RPBE run on GeSiCSn(11-20) (P3m1), 5.6 Å film (remark: doubtful: it includes the strain energy of another functional's geometry) finished: surface energy σ = 0.77 J/m²